First-principles data

formula & space group & theory & phonon contribution to the basal-plane electrical resistivity at 300 K [micro-ohm cm] & c-axis electron-phonon resistivity at 300 K [micro-ohm cm] & electron-phonon coupling strength λ & mean free path le of conduction electrons at 300 K [nm] \\
\hline
MgHf4InC2 & P-6m2 & r²SCAN & 12.55 & 92.61 & 0.239 & 10.28 \\